Simulation summary

compound; case; functional; remark; ⁷³Ge principal hyperfine coupling constant of smallest magnitude [MHz]; ⁷³Ge principal hyperfine coupling constant of intermediate magnitude [MHz]; principal component of A(⁷³Ge) with the largest absolute value [MHz]
m-ZrO2; complex formed by a Ge substitutional on Zr and a Ti substitutional on Zr (GeZr–TiZr), charge +1, spin 1/2, about C1 symmetry, nucleus: Ge with 5 O at 1.86 to 1.97 Å, part of the defect, 2.82 Å from the atom with the most spin; HSE06 hybrid DFT; "a lower, rearranged state exists; the isotropic part lacks core polarization"; 4.15; 4.23; 4.64